Compound, Symmetry, Case, Functional, Remark, Result
TiGeSb, -, "(100) surface slab, about 7 Å thick, with Bi for the outermost Sb", PBE, -, calculated VBM–CBM gap 0.00 eV
niobium monoxide (NbO), -, "(110) surface slab, about 8 Å thick, with Ru for the outermost Nb", PBEsol, doubtful: the result may have an error that comes from the set-up or the analysis, nearest-neighbor distance between a substituted site and the rest of the film 2.105 Å
M'-yttrium tantalate, "P2/c, #13", "(010) surface plane, 5.4 Å film", PBE, -, valence band maximum below the vacuum level 7.45 eV
Ga₃AsSb₂, "Imm2, #44", "(010) surface plane, 19.3 Å film", PBEsol+D3(BJ), doubtful: it includes the strain energy of another functional's geometry, specific surface energy 0.82 J/m2
Sn₃Si₅, "R3m, #160", "neutral V_Si (site 5 of 5), 32-atom cell", PBE, -, average outward breathing displacement of the defect's nearest neighbours -0.189 Å; maximum displacement of a host atom from its unrelaxed position 0.365 Å
magnesium oxide (MgO), "P4₂/mnm, #136", "Cu_Mg, 1 in 16", PBEsol, doubtful: it includes the strain energy of another functional's geometry, substitutional energy 4.55 eV
Ga₂PSb, "P3m1, #156", "(112̄0) surface plane, 6.2 Å film", PBE, -, specific surface energy 0.41 J/m2
Zr₄Co₄BiSb₃, "P4̄3m, #215", "neutral Coᵢ, 24-atom cell, from the pure elements", PET-OMat-S (machine-learned potential), -, defect formation enthalpy ΔHf 1.52 eV
FeB-type hafnium monosilicide, -, "neutral V_Si, 32-atom cell, Si-rich", SevenNet-0 (machine-learned potential), -, defect formation enthalpy ΔHf 2.08 eV
Ti₅C₂N₃, "C2/m, #12", -, r²SCAN, -, unit-cell parameter a 10.00 Å; length of lattice vector b 3.016 Å; cell length c 7.402 Å; lattice parameter β (conventional cell) 119.4 degrees
Bi₇AsSe₄, "P3m1, #156", "neutral V_Se (site 1 of 4), 36-atom cell", PBE, -, average outward breathing displacement of the defect's nearest neighbours 0.094 Å; maximum displacement of a host atom from its unrelaxed position 0.250 Å
Co₂Cu₃, "Immm, #71", -, EAM (force field), -, lowest zone-centre optic mode frequency (negative when imaginary) 94.94 1/cm